Simulation summary

| Compound | Space group | Method | Formation energy from the elements [eV/atom] | observed |
|---|---|---|---|---|
| TlPb2Te2Br | Immm | r2SCAN | -0.63 | - |
| MgAs2O4 | P2_1/c | r2SCAN | -1.78 | - |
| KNa2BP2 | P2_1/c | r2SCAN+rVV10 | -0.50 | - |
| Tb4Si3O12 | I-43d | r2SCAN | -3.50 | - |
| NaNbMoB6 | R3m | r2SCAN | -0.41 | - |
| LiAlCl4 | Cmcm | r2SCAN+rVV10 | -1.95 | - |
| Pb4Er4HgTe11 | C2/m | PBEsol | -0.81 | - |
| TbOsPO | P4/nmm | r2SCAN | -2.09 | - |
| LiYZnPo3 | Cmc2_1 | r2SCAN+rVV10 | -0.86 | - |
| CuBS2 | I-42d | r2SCAN | -0.45 | - |
| Ag2Nb3TeS6 | Amm2 | r2SCAN | -0.97 | - |
| CsAlH5As3O12 | Cc | r2SCAN | -1.56 | - |
| Ba2PbTeO6 | R-3 | HSE06 | -1.92 | - |
| HP-Bi2O3 | - | r2SCAN | -1.25 | Bi2O3 (P21/c): formation enthalpy = -573.9 kJ/mol |
| Sc2Ni2B3C2 | I4/mmm | r2SCAN | -0.59 | - |
| ThOSe | P4/nmm | r2SCAN+rVV10 | -3.27 | - |